Calculated properties

Ba₂MgF₆ (P2₁/c) was studied in HSE, where its theoretical least direct gap equals 9.19 eV and its theoretical band gap with spin-orbit coupling equals 9.09 eV.
Within r2SCAN+rVV10, AlOBr (Pca2₁) is found to have a hole density of states mass of 2.6 m_e, an effective density of valence states at 300 K of 1.1e+20 per cm³ and a distance to the next valence band of 0.00 eV.
Within r²SCAN, Mn2FeGe (P4/mmm) is found to have a field gradient Vzz (Ge) of 2.44 ×10²¹ V/m², a field gradient's asymmetry (Ge) of 0.43, a quadrupole coupling size (Ge) of 11.6 MHz and a highest NQR line (Ge) of 1.90 MHz.
Within r²SCAN, AgPtGaO₄ (Imma) is found to have a bulk modulus of 163 GPa.
Within r²SCAN, Y3IrPtAl2Sn2 (Amm2) is found to have a mean Bader charge (Y) of 1.65 e, a mean Bader charge (Ir) of -3.07 e, a mean Bader charge (Pt) of -1.59 e, a mean Bader charge (Al) of 1.43 e and a mean Bader charge (Sn) of -1.58 e.
Within HSE, C10H6B2N4F4 (C2/m) is found to have a theoretical band gap of 4.84 eV.
Within r2SCAN+rVV10, 1T-PdS₂ (P3̄m1) is found to have a nearest neighbours (Pd–S) of 2.39 Å.
Within r2SCAN+U, Sr₃LaMn₄O₁₂ (P4̄2m) is found to have a magnetisation of 0.67 T and a spin polarisation at Fermi level of 100 %.
Within r²SCAN, Ti3Ge (Cmcm) is found to have an energy of formation of -0.46 eV/atom.
Within r2SCAN shifted to the HSE06 gap, TeO₃ (Pnna) is found to have a refractive index at long wavelengths of 1.92, an electronic permittivity of 3.70, a refractive index at 589 nm of 1.97, a birefringence at long wavelengths of 0.076, a birefringence at 589 nm of 0.077 and a Abbe number of 30.
Ag2TcI6 (R-3) was studied in r2SCAN+rVV10, where its sizes of spin moments (with spin-orbit coupling, Tc) equals 2.22 μB.
Within r²SCAN, Pa2S3 (Pnma) is found to have a states at Fermi level with spin-orbit coupling of 0.87 per eV per atom.
Within r2SCAN+rVV10, La₆RhSb₂ (P6̄2m) is found to have a field gradient Vzz (Rh) of 10.8 ×10²¹ V/m², a field gradient's asymmetry (Rh) of 0.33, a field gradient Vzz (Sb) of -1.82 ×10²¹ V/m², a field gradient's asymmetry (Sb) of 0.97, a quadrupole coupling size (Sb) of 23.9 MHz and a highest NQR line (Sb) of 6.35 MHz.
Within r²SCAN, InClF₂ (P4₂/mnm) is found to have a hole mass (in the ab plane) of 1.6 m_e.
LaMg₇ (P6̄m2) was studied in r²SCAN, where its nearest neighbours (Mg–Mg) equals 3.20 Å and its nearest neighbours (La–Mg) equals 3.30 Å.
Co2(OH)3Br (C2/m) was studied in r2SCAN+U, where its magnetisation equals 0.34 T.